Simulation summary

When Pd on Al's site in wurtzite AlN in P63mc (charge -3, atom: Al with 4 N at 1.84 to 1.98 Å and 1 Pd at 2.58 Å, 2.6 Å from the defect) is calculated with r2SCAN, the ground-state Bader charge of Al is 2.39 e and the shift in the QTAIM atomic charge of Al from its value in the defect-free crystal is -0.01 e.

We ran r²SCAN on r²SCAN+rVV10 geometries on a surface Al atom (bonded to 9 Al, and to Ga of the adsorbate; level with the adsorbate-free surface's top heavy atom; one of 3 alike) beside the adsorbed product of the step GaMe3 → GaMe2* + Me* on bare Al(111) slab (adsorbed at a surface density of 0.91 × 10¹⁴ per cm²) (remark: the product may have lower forms) and found that its Bader charge on Al in the ground state is 0.07 e, its Bader charge of Al with the core hole (hole charge included) is -1.36 e and its initial-state ΔBE(Al 2p3/2) range across like atoms (max − min) is 0.16 eV.

When a surface Al atom (bonded to 3 O, and to Cl of the adsorbate; 1.7 Å below the adsorbate-free surface's top heavy atom) beside reacted SiH2Cl2 (split into ClH3OSi (with OH from the slab, with no bond to the surface) and Cl (on Al)) on Al$_{2}$O$_{3}$(0001) (α phase, hydroxylated, terminal OH: 5.1 nm⁻², bridging OH: 5.1 nm⁻²) (adsorbed at a surface density of 0.73 × 10¹⁴ per cm²) is calculated with r²SCAN on r²SCAN+rVV10 geometries (remark: other products may be lower), the Bader charge on Al in the ground state is 2.46 e and the Bader charge of Al with the core hole (hole charge included) is 2.88 e.